{"formula": "Cs1 Mg1 Na1 O2", "sg": "C2/c, #15", "xc": "r²SCAN", "energy of formation [eV/atom]": -1.96}
{"formula": "As3 Bi1 Mg4 Rb4", "sg": "I4mm, #107", "xc": "HSE", "energy of formation [eV/atom]": -0.70}
{"formula": "Hf1 Ni8 Ti1", "sg": "P4/m, #83", "xc": "SevenNet-l3i5 (machine-learned potential)", "energy of formation [eV/atom]": -0.40}
{"formula": "CsKZn2As2", "sg": "P-3m1", "xc": "GGA-PBEsol", "energy of formation [eV/atom]": -0.43}
{"formula": "AsSeCl", "sg": "C2/m", "case": "sheet, 1 layer", "xc": "DFT-LDA", "remark": "doubtful: it includes the strain energy of another functional's geometry", "energy of formation [eV/atom]": -0.40}
{"formula": "Nb4TeS5", "sg": "Cm", "xc": "r²SCAN", "remark": "doubtful: it includes the strain energy of another functional's geometry", "energy of formation [eV/atom]": -1.06}
{"formula": "Ag2 Hf1 Ti1", "sg": "P4mm, #99", "xc": "optB86b-vdW", "remark": "doubtful: it includes the strain energy of another functional's geometry", "energy of formation [eV/atom]": -0.09}
{"formula": "Co2PdAu5Ni6", "sg": "C2", "xc": "PET-OMat-S (machine-learned potential)", "energy of formation [eV/atom]": 0.09}
{"formula": "Mo1 Ta6 W5", "sg": "Immm, #71", "xc": "PET-OMAD-S (machine-learned potential)", "energy of formation [eV/atom]": -0.09}
{"formula": "half-Heusler HfPtPb", "xc": "HSE", "remark": "doubtful: it includes the strain energy of another functional's geometry", "energy of formation [eV/atom]": -0.87}
{"formula": "Ge1 Ti1 V1", "sg": "I4/mmm, #139", "xc": "r²SCAN+D3(BJ)", "energy of formation [eV/atom]": -0.66}
{"formula": "NiCu4Al5", "sg": "P4/mmm", "xc": "PET-OMat-S (machine-learned potential)", "energy of formation [eV/atom]": -0.28}
{"formula": "Ir3 Ti4", "sg": "R-3, #148", "xc": "GAM", "remark": "doubtful: it includes the strain energy of another functional's geometry", "energy of formation [eV/atom]": -0.65}
{"formula": "AlGaPSb", "sg": "Pm", "xc": "SCAN", "remark": "doubtful: it includes the strain energy of another functional's geometry", "energy of formation [eV/atom]": -0.33}
{"formula": "Pb3 Se5 Sn3 Te1", "sg": "Cm, #8", "xc": "GGA-PBEsol", "energy of formation [eV/atom]": -0.46}
{"formula": "Cd3 Hg1 O4", "sg": "Pmn21, #31", "xc": "MACE-MPA-0 (machine-learned potential)", "energy of formation [eV/atom]": -0.94}